First-principles data

Crystal	Space group	Case	Theory	Result
Al₂Fe₃Ti	#123	(001) in-plane biaxial strain of -3.6%	AM05	density of electronic states g(E) within roughly 0.2 eV on either side of the Fermi level 0.937 states/eV per atom; spin polarisation near the Fermi level -50.80 %; highest spin magnetic moment among all atomic sites 0.921 μB
CoPtRuTa	#47	-	rSCAN	density of electronic states g(E) within roughly 0.2 eV on either side of the Fermi level 0.562 states/eV per atom; mean carrier speed at the Fermi energy 4.173 10⁵ m/s
Co₄Ni₃Pd₂Pt	#99	at 10 GPa	DFT-PBEsol	density of electronic states g(E) within roughly 0.2 eV on either side of the Fermi level 1.268 states/eV per atom; spin polarisation near the Fermi level -69.23 %; highest spin magnetic moment among all atomic sites 1.824 μB
MoO₆Re	#123	-	revTPSS	density of electronic states g(E) within roughly 0.2 eV on either side of the Fermi level 0.159 states/eV per atom
Co₄GaMn₃	#123	-	WC	density of electronic states g(E) within roughly 0.2 eV on either side of the Fermi level 0.602 states/eV per atom; spin polarisation near the Fermi level 94.01 %; highest spin magnetic moment among all atomic sites 2.746 μB
Co₅Ni₃Pt₂	#156	-	BEEF-vdW	density of electronic states g(E) within roughly 0.2 eV on either side of the Fermi level 1.152 states/eV per atom; spin polarisation near the Fermi level -72.25 %; highest spin magnetic moment among all atomic sites 1.901 μB
NbWCo4	F-43m	-	DFT (LDA)	density of electronic states g(E) within roughly 0.2 eV on either side of the Fermi level 1.790 states/eV per atom; spin polarisation near the Fermi level -10.33 %; highest spin magnetic moment among all atomic sites 0.284 μB
Co₂Ga₂Y	#139	-	MGGAC	density of electronic states g(E) within roughly 0.2 eV on either side of the Fermi level 0.489 states/eV per atom
La₃Mg₂Sn	#65	uniaxial strain ∥ [010]: +2.4%, transverse dimensions constant	DFT-PBEsol	density of electronic states g(E) within roughly 0.2 eV on either side of the Fermi level 0.991 states/eV per atom; strain energy per atom 3.860 meV atom⁻¹; uniaxial stress σ (positive in tension) 1.720 GPa
Cd₂S₂SeZn	#107	-	PBEsol+D3(BJ)	density of electronic states g(E) within roughly 0.2 eV on either side of the Fermi level 0.171 states/eV per atom
Fe₄GaIr₂Sn	#115	using the Fe₄Ir₂GaGe cell parameters	DFT-HSE06	density of electronic states g(E) within roughly 0.2 eV on either side of the Fermi level 0.264 states/eV per atom; spin polarisation near the Fermi level 8.39 %; highest spin magnetic moment among all atomic sites 3.320 μB
HfTa	#221	(001) in-plane biaxial strain of -2.25%	HSEsol	density of electronic states g(E) within roughly 0.2 eV on either side of the Fermi level 1.457 states/eV per atom; mean carrier speed at the Fermi energy 4.830 10⁵ m/s; average in-plane normal stress (+ tensile, − compressive) 2.594 GPa